At the r²SCAN level, Sr4La4Al6HfWO24 [C2/m] shows a net spin moment of 0.00 μB/atom.
At the r2SCAN+rVV10 level, CdTe2 (cadmium telluride) [Pnnm] shows a net spin moment of 0.00 μB/atom.
According to r²SCAN, YAuC (yttrium gold carbide) [C2/m] has a net spin moment of 0.00 μB/atom.
At the r²SCAN level, CuAu2NbTeSe3 [Cm] shows a net spin moment of 0.00 μB/atom.
At the r²SCAN level, ScSnSbO6 [P42nm] shows a net spin moment of 0.00 μB/atom.
According to r2SCAN+U, CrIr2V3O12 (chromium iridium vanadium oxide) [Imm2] has a net spin moment of 0.00 μB/atom.
According to r2SCAN+rVV10, MoNOF7 [P-1] has a net spin moment of 0.00 μB/atom.
According to r²SCAN, K2Na5F (potassium sodium fluoride) [P-3m1] has a net spin moment of 0.00 μB/atom.
At the r²SCAN level, Bi6Mo2TeO18 [Pc] shows a net spin moment of 0.00 μB/atom.
According to r2SCAN+U, LiNiAsO4 [P2/c] has a net spin moment of 0.00 μB/atom.
According to HSE06+D3, ScSiTe3 [R-3] has a net spin moment of 0.00 μB/atom.
At the r²SCAN level, HgGa2SiAs4 [I-42m] shows a net spin moment of 0.00 μB/atom.
At the r²SCAN level, CaLaAgSe2S [Pnma] shows a net spin moment of 0.00 μB/atom.
According to r2SCAN+D4, ScNb2N2 (scandium niobium nitride) [R-3m] has a net spin moment of 0.00 μB/atom.
At the r2SCAN+U level, popovite (Cu5O2(AsO4)2) shows a net spin moment of 0.00 μB/atom.
According to r²SCAN, Sc2NiAl [Fm-3m] has a net spin moment of 0.00 μB/atom.
At the r²SCAN level, BeAl4 intermetallic [I4/m] shows a net spin moment of 0.00 μB/atom.
According to GGA-PBEsol, Nb2SnB (niobium tin boride) [P63/mmc] has a net spin moment of 0.00 μB/atom.
According to r2SCANh, TiGeWO6 [Cc] has a net spin moment of 0.00 μB/atom.
According to r²SCAN, ScTa2B6 (scandium tantalum boride) [P6/mmm] has a net spin moment of 0.00 μB/atom.
At the HSEsol level, ordered Hf0.3Ti0.7O2 [P2/c] shows a net spin moment of 0.00 μB/atom.
According to r²SCAN, HgSi32C32 [P-3m1] has a net spin moment of 0.00 μB/atom.
At the r²SCAN level, SrNi3As3 [Pm-3] shows a net spin moment of 0.00 μB/atom.
At the r²SCAN level, Nb12SnGe3 [R-3c] shows a net spin moment of 0.00 μB/atom.
According to rev-vdW-DF2, In4Te2Se3 [P-3m1] has a net spin moment of 0.00 μB/atom.
According to r2SCAN+rVV10, CuTa4Se8 (copper tantalum selenide) [F-43m] has a net spin moment of 0.07 μB/atom.
At the r2SCAN+D4 level, Hf4C3F2 [P-3m1] shows a net spin moment of 0.00 μB/atom.
At the r2SCAN+rVV10 level, KMnTe3 (potassium manganese telluride) [P-1] shows a net spin moment of 0.00 μB/atom.
At the r2SCAN+rVV10 level, ordered Hg0.5Cd0.25Zn0.25S [I-42m] shows a net spin moment of 0.00 μB/atom.
At the r²SCAN level, In3O3N [R-3m] shows a net spin moment of 0.00 μB/atom.
At the r²SCAN level, Ir3Si2 (iridium silicide) [P-3m1] shows a net spin moment of 0.00 μB/atom.
At the r²SCAN level, ScIr3B (scandium iridium boride) [Pm-3m] shows a net spin moment of 0.00 μB/atom.